{"compound": "InHg2LiSe2S2", "space_group": "#81", "system": "+2% equibiaxial strain in (001)", "method": "mBEEF", "mean electron effective mass [electron masses]": 0.15}
{"compound": "IrBaF6", "space_group": "#166", "method": "DFT-PBEsol", "net magnetic moment [μB per atom]": 0.1}
{"compound": "InGa4AlN6", "space_group": "P3", "system": "-0.5% uniaxial strain along [0001]", "method": "DFT-PBEsol", "calculated band gap [eV]": 1.8}
{"compound": "La3Cu2Sn4", "space_group": "C2/m", "method": "DFT-r2SCAN", "elastic Debye temperature [K]": 265.0}
{"compound": "Rh2NbMn", "space_group": "#123", "method": "DFT-PBEsol", "formation energy [eV per atom]": -0.2}
{"compound": "Al3Nb", "space_group": "#25", "method": "DFT-r2SCAN", "density of states within about 0.2 eV of the Fermi level [states/eV per atom]": 0.353, "mean Fermi velocity [10⁵ m/s]": 4.076, "energy relative to the Pm-3m structure [meV/atom]": 51.49}
{"compound": "TaHf2Cu6As6", "space_group": "#162", "method": "DFT-HSE06", "remark": "doubtful: it includes the strain energy of another functional's geometry", "formation energy [eV per atom]": -0.4}
{"compound": "Ru2LaGeSi", "space_group": "#107", "method": "PBEsol+SOC", "density of states within about 0.2 eV of the Fermi level [states/eV per atom]": 0.456}
{"compound": "ScGe2BiTe5", "space_group": "#160", "method": "r2SCAN+rVV10", "volume [Å³ per atom]": 30}
{"compound": "C7H5BrSe2", "space_group": "#4", "method": "r2SCAN+D3(BJ)", "remark": "doubtful", "mean electron effective mass [electron masses]": 2.38}
{"compound": "Ne", "space_group": "#229", "method": "HSEsol", "calculated band gap [eV]": 14.7, "experiment": "Ne (solid, Fm-3m): band gap 21.42 eV (exciton absorption spectrum)"}
{"compound": "NbMo3CN3", "space_group": "P3m1", "system": "+2.4% biaxial strain in the (0001) plane", "method": "DFT-PBEsol", "density of states within about 0.2 eV of the Fermi level [states/eV per atom]": 0.356, "energy relative to the unstrained cell [meV/atom]": 23.04, "mean in-plane stress, positive in tension [GPa]": 15.04}